reaction of Zn(C2H5)2 with H2O2 to form Zn(C2H5)(OOH) and C2H6 in the gas phase by PW6B95-D3(BJ)//ωB97X-D3(BJ) → Δ_rH(298 K) -82.7 kJ mol⁻¹